A Ba_Hf center in monoclinic HfO2 (charge -1, spin 1/2, about C1 symmetry, nucleus: O with 2 Hf at 2.00 to 2.06 Å, 1 O at 2.04 Å and 1 Ba at 2.45 Å, 2.04 Å from the atom with the most spin) was studied in r2SCAN on HSE06 geometries (remark: this charge is never the stable one), where its quadrupole coupling eQVzz/h of ¹⁷O equals -6.07 MHz and its net spin on the atom (in its Voronoi cell) equals 0.421 electrons.
Y on Al's site next to interstitial O in α-Al2O3 [R-3c] (charge -1, spin 1/2, about C1 symmetry, nucleus: O with 4 Al at 1.85 to 1.98 Å, 2.23 Å from the atom with the most spin) was studied in r2SCAN on HSE06 geometries (remark: this charge is never the stable one), where its quadrupole coupling eQVzz/h of ¹⁷O equals 2.02 MHz and its net spin on the atom (in its Voronoi cell) equals 0.037 electrons.